First-principles data

SnCdS2 (P-3m1), at the lattice parameters of SnHgS2 by DFT-r2SCAN => density of states within about 0.2 eV of the Fermi energy 0.208 states/eV per atom, average Fermi velocity 4.099 10⁵ m/s
CsY2TlS4 (P-6m2), on the lattice of CsY2TlSe4 by rVV10+SOC (remark: without LO-TO splitting) => highest phonon wavenumber at q = 0 (without LO–TO splitting) 268 cm⁻¹
MgSrAu2Zn2 (P-3m1) by DFT-PBEsol => second-order elastic constant C33 76.56 GPa, second-order elastic constant C44 19.82 GPa, ħω_p (directional average) 5.975 eV, unscreened plasma energy in the basal plane 6.700 eV, bare c-axis plasma frequency ω_p,c 4.161 eV, (ρλ)_avg over directions 12.18 10⁻¹⁶ Ω m²
K2ZnCdSTe2 (Cm) by rev-vdW-DF2 => calculated energy gap 1.49 eV
HfTa2Nb3N6 (P-6m2) by DFT-r2SCAN => phonon contribution to the basal-plane electrical resistivity at 300 K 26.39 μΩ cm, λ_e-ph 0.224, 300 K electron mean free path 11.97 nm
akimotoite (MgSiO3) (R-3), +3% uniaxial strain along [0001] by HSE06+BSE => n_BSE(589 nm) 1.775; vs expt.: unstrained MgSiO3 (enstatite): refractive index 1.66 (at 589 nm, single listed value)
Mg4Te2SSe (Pmm2) by DFT-PBEsol (remark: doubtful) => direction-averaged hole mass m_h (harmonic mean) 0.695 m0
ZrGeO4 (I41/amd) by PET-OMAD-S (machine-learned potential) => second-order elastic constant C44 84.04 GPa, maximum phonon frequency at Γ (simulation cell) 873.1 cm⁻¹, ν_H 0.318, aggregate compressional wave velocity V_P 7.546 km/s, isotropic aggregate V_S 3.899 km/s, Debye temperature from elastic constants 572.2 K